Simulation summary

compound  theory  work of separation [J m-2]  d_min (film–substrate) [angstrom]  dipole potential step across the interface [eV]
tetragonal SnO2(110)/tetragonal AlInP2(100) [zincblende (110)], lattice match 3  r2SCAN+rVV10  1.83  1.67  0.810
tetragonal BaHCl(001)/HfO2(001) (Pbca)  r2SCAN+rVV10  0.948  2.59  -1.05